[RPBE//rev-vdW-DF2] reaction TiCpCl2* → TiCpCl* + Cl* on Si-terminated C54-TiSi2(111): activation energy from the adsorbed reactant = 0.37 eV
[transition-state theory on r²SCAN+rVV10] bare W(110), reaction Hf(OiPr)4 → Hf(OiPr)3* + OiPr* (Hf(OiPr)4 = tetraisopropoxohafnium) at a full inhibitor layer of acetylacetone (enol) (bound by Hacac → C5H7O2* + ½ H2; 2.7 per nm²), 1.48 nm² cell, gas at 10 Pa (remark: not checked against measurements; an unconfirmed saddle; with estimated vibrations): base-10 logarithm of the Arrhenius A factor for reaction from the adsorbed precursor state in s⁻¹ at 250 °C = 10.3, log10 k_fwd (k_fwd in s⁻¹, adsorbed reactant) at 250 °C = -16.3
[r²SCAN+rVV10] clean (100) surface of TiN, reaction [C5H7O2]* + Mo(NMe2)4 → NMe2* + [C5H7O2]Mo(NMe2)3* (Mo(NMe2)4 = tetrakis(dimethylamido)molybdenum) at a full inhibitor layer of acetylacetone (enol) (bound by Hacac → C5H7O2* + ½ H2; 3.4 per nm²), less one molecule per cell,, 1.78 nm² supercell (remark: an unconfirmed saddle; other bonds change too): length of the reacting Mo–O bond in the transition-state structure = 2.07 Å, length of the reacting N–Ti bond in the transition-state structure = 2.57 Å, length of the reacting Mo–N bond in the transition-state structure = 2.28 Å
[rev-vdW-DF2//r²SCAN+rVV10] OH/H2O-terminated GaN(0001) (3:1, one ligand on every top Ga) after OH-to-Br exchange at 1.0 sites/nm², reaction OH(surface) + 1/2 Br2(g) → Br(surface) + 1/2 O2(g) + 1/2 H2(g), 1.05 nm² surface cell (remark: not checked against measurements; the polar slab has an unscreened field; the starting surface has a lower form): mean reaction energy between zero coverage and this coverage = 1.28 eV